formula & symmetry & system & method & true tensile stress (at 1% tensile strain) [GPa] & true tensile stress (at 2.5% tensile strain) [GPa] & true tensile stress (at 5% tensile strain) [GPa] & true tensile stress (at 7.5% tensile strain) [GPa] & true tensile stress (at 10% tensile strain) [GPa] & true tensile stress (at 12.5% tensile strain) [GPa] \\
\hline
WC & No. 187 & isostructural with WC, tensile axis [2$\bar{1}$$\bar{1}$0], superposed isotropic tensile stress held at 2 GPa, remaining stresses relaxed, stress and strain with respect to the hydrostatically expanded crystal & RPBE & 5.62 & 13.4 & 24.6 & 34.1 & 42.1 & 48.3 \\